| formula | symmetry | method | result |
|---|---|---|---|
| Ag2SbTe2Se | Cmc21, no. 36 | r2SCAN+rVV10 | mean Bader basin volume V_Bader of Ag 23.5 Å^3; mean Bader basin volume V_Bader of Sb 28.5 Å^3; mean Bader basin volume V_Bader of Te 35.1 Å^3; mean Bader basin volume V_Bader of Se 30.1 Å^3 |
| LiAcTeO5 | C2/c, no. 15 | r2SCAN shifted to the HSE06 gap | photon energy at which the direct absorption coefficient reaches 1 μm⁻¹ 4.93 eV; calculated onset–gap separation (E_onset − E_gap) 0.38 eV; photon energy at which the direct absorption coefficient reaches 10 μm⁻¹ 5.58 eV; direct-transition absorption coefficient α(589 nm) 0.00 per μm; ideal solar conversion efficiency of a 0.5 micron thick PV cell without phonon-assisted absorption 0.0 % |
| KCuHfSe2S | Cmcm, no. 63 | DFT (r2SCAN) | average partial charge on potassium by Bader partitioning 0.83 e; average partial charge on copper by Bader partitioning 0.39 e; average partial charge on hafnium by Bader partitioning 2.14 e; average partial charge on selenium by Bader partitioning -1.09 e; average partial charge on sulfur by Bader partitioning -1.17 e |
| Cs2NaGeSb2 | Ibam, no. 72 | r2SCAN+rVV10 | Cs-site Vzz -3.32 ×10²¹ V/m²; Cs quadrupolar asymmetry parameter ηQ 0.47; absolute value of the nuclear quadrupole coupling constant of cesium 0.276 MHz; highest nuclear quadrupole resonance frequency of cesium 0.058 MHz; Na-site Vzz 0.85 ×10²¹ V/m²; Na quadrupolar asymmetry parameter ηQ 0.07 |
| C9H16B10N2 | P-1 | r2SCAN+rVV10 | electron effective mass for density of states calculations 3.0 mₑ; 300 K effective density of conduction-band states NC 1.3e+20 cm^-3; E_CB2 − E_CB1 0.13 eV; effective hole mass 7.9 mₑ; density-of-states mass md* for holes 7.4 mₑ; effective valence band density of states (300 K) 5e+20 cm^-3 |
| AuSn | Fddd | DFT (r2SCAN) | ωp 8.06 eV; rms Fermi velocity ⟨v_F²⟩^(1/2) 11.1 ×10⁵ m/s; electrical resistivity times electron MFP 9.01 ×10⁻¹⁶ Ω m²; min. plasma freq. 7.63 eV; maximum Drude plasma frequency 8.35 eV; ρλ along the most favorable axis 8.57 ×10⁻¹⁶ Ω m² |
| CsYInSe3 | P21/m, no. 11 | r2SCAN+rVV10 | ωp 0.84 eV; rms Fermi velocity ⟨v_F²⟩^(1/2) 2.35 ×10⁵ m/s; electrical resistivity times electron MFP 174 ×10⁻¹⁶ Ω m²; min. plasma freq. 0.22 eV; maximum Drude plasma frequency 1.40 eV; ρλ along the most favorable axis 65.5 ×10⁻¹⁶ Ω m² |
| Nb2Ni2In | P42/mnm | DFT (r2SCAN) | g(EF) 0.58 per eV per atom |